Computed values

crystal	space group	system	theory	result
HfSe2	-	two-dimensional structure	GGA-PBEsol	mean nearest-neighbour distance 2.655 Å; thickness excluding van der Waals radii 3.141 Å; unit-cell edge length a 3.708 Å; average distance from the Hf site to its 6 nearest neighbors 2.655 Å
ordered InCaAs0.5Sb0.5	No. 99	keeping the Hg2Ca2AsSb lattice	GGA-PBE	mean nearest-neighbour distance 2.833 Å; first-shell ⟨d⟩ at the In site 3.176 Å
MnPtNi6	No. 25	keeping the MnCoNi6 lattice	GGA-PBEsol	mean nearest-neighbour distance 2.432 Å; average distance from the Pt site to its 12 nearest neighbors 2.481 Å
PtNi4Zn5	No. 12	+3% axial strain along [100] at fixed cross-section	GGA-PBEsol	mean nearest-neighbour distance 2.486 Å; shortest Ni–neighbor distance in the first coordination shell 2.458 Å; distance from nickel to the furthest atom in its first coordination sphere 2.745 Å
WMo2N3	No. 164	+2% axial strain along [0001] at fixed cross-section	r²SCAN	mean nearest-neighbour distance 2.188 Å; shortest W–neighbor distance in the first coordination shell 2.184 Å; distance from tungsten to the furthest atom in its first coordination sphere 2.192 Å
AgCrSe2	No. 160	keeping the AgCrS2 lattice	GGA-PBEsol	mean nearest-neighbour distance 2.388 Å; first-shell ⟨d⟩ at the Se site 2.458 Å
LiPNF	R3m	on the lattice of LiAsNF	PBE+D3(BJ)	mean nearest-neighbour distance 1.834 Å; average distance from the P site to its 3 nearest neighbors 1.916 Å
CoP3	Im-3	+1.5% biaxial strain in the (111) plane, other dimensions held	GGA-PBE	mean nearest-neighbour distance 2.240 Å; shortest Co–neighbor distance in the first coordination shell 2.235 Å; distance from cobalt to the furthest atom in its first coordination sphere 2.252 Å
MoTe2	-	sheet, +3.6% biaxial strain in its plane	GGA-PBEsol	mean nearest-neighbour distance 2.730 Å; thickness excluding van der Waals radii 3.519 Å; shortest Te–neighbor distance in the first coordination shell 2.730 Å; distance from tellurium to the furthest atom in its first coordination sphere 2.730 Å
ordered Zr0.5Hf0.5O2	No. 4	keeping the ZrTiO4 lattice	r²SCAN	mean nearest-neighbour distance 2.032 Å; average distance from the Hf site to its 7 nearest neighbors 2.098 Å
Ba2PbSnO6	No. 123	+1.5% axial strain along [100] at fixed cross-section	GGA-PBEsol	mean nearest-neighbour distance 2.262 Å; shortest O–neighbor distance in the first coordination shell 2.069 Å; distance from oxygen to the furthest atom in its first coordination sphere 2.176 Å
ordered BeI1.25Br0.75	No. 1	-1.5% equibiaxial strain in (001), other strain components zero	r2SCAN+D3(BJ)	mean nearest-neighbour distance 2.283 Å; shortest Br–neighbor distance in the first coordination shell 2.189 Å; distance from bromine to the furthest atom in its first coordination sphere 2.193 Å
ordered Ba0.5Ca0.5NbO3	No. 123	under +5.4% shear between [001] and [110]	r²SCAN	mean nearest-neighbour distance 2.165 Å; shortest O–neighbor distance in the first coordination shell 1.973 Å; distance from oxygen to the furthest atom in its first coordination sphere 2.066 Å
AgTiAl2	No. 187	keeping the AgCuAl2 lattice	GGA-PBE	mean nearest-neighbour distance 2.689 Å; average distance from the Ti site to its 12 nearest neighbors 2.806 Å
Rb2SBr3I3	No. 160	under +1.5% shear between [0001] and [1-100]	GGA-PBEsol	mean nearest-neighbour distance 2.844 Å; shortest I–neighbor distance in the first coordination shell 2.668 Å; distance from iodine to the furthest atom in its first coordination sphere 2.668 Å
Lu4Ti3O12	No. 148	-3% equibiaxial strain in (0001), other strain components zero	r²SCAN	mean nearest-neighbour distance 1.950 Å; shortest Ti–neighbor distance in the first coordination shell 1.879 Å; distance from titanium to the furthest atom in its first coordination sphere 1.980 Å
ordered Hf0.6Zr0.2Ti0.2N	No. 44	+1.5% equibiaxial strain in (001), other strain components zero	r²SCAN	mean nearest-neighbour distance 2.239 Å; shortest Zr–neighbor distance in the first coordination shell 2.266 Å; distance from zirconium to the furthest atom in its first coordination sphere 2.326 Å
ordered PbS0.5Se0.5	-	two-dimensional structure, keeping the Sn2SSe lattice	rev-vdW-DF2	mean nearest-neighbour distance 2.849 Å; thickness excluding van der Waals radii 8.923 Å; average distance from the Pb site to its 3 nearest neighbors 2.954 Å
ordered Hf0.5Zr0.5SiO4	No. 119	+3% axial strain along [001] at fixed cross-section	GGA-PBE	mean nearest-neighbour distance 1.737 Å; shortest Hf–neighbor distance in the first coordination shell 2.146 Å; distance from hafnium to the furthest atom in its first coordination sphere 2.330 Å
BiSbSe3	-	two-dimensional structure	GGA-PBE	mean nearest-neighbour distance 2.864 Å; thickness excluding van der Waals radii 7.001 Å; unit-cell edge length a 4.122 Å; cell length b 7.154 Å; first-shell ⟨d⟩ at the Se site 2.955 Å
Nb4CN3	No. 25	under +1.12% shear between [100] and [001]	GGA-PBE	mean nearest-neighbour distance 2.199 Å; shortest C–neighbor distance in the first coordination shell 2.185 Å; distance from carbon to the furthest atom in its first coordination sphere 2.230 Å
NbSSe	-	two-dimensional structure	GGA-PBE	mean nearest-neighbour distance 2.523 Å; thickness excluding van der Waals radii 3.231 Å; unit-cell edge length a 3.409 Å; average distance from the Nb site to its 6 nearest neighbors 2.548 Å
ordered NbAs0.125P0.875	No. 5	+1.5% equibiaxial strain in (001), other strain components zero	GGA-PBE	mean nearest-neighbour distance 2.551 Å; shortest Nb–neighbor distance in the first coordination shell 2.532 Å; distance from niobium to the furthest atom in its first coordination sphere 2.621 Å
IrPtGeSi	No. 6	+3% equibiaxial strain in (001), other strain components zero	GGA-PBE	mean nearest-neighbour distance 2.459 Å; shortest Si–neighbor distance in the first coordination shell 2.416 Å; distance from silicon to the furthest atom in its first coordination sphere 3.027 Å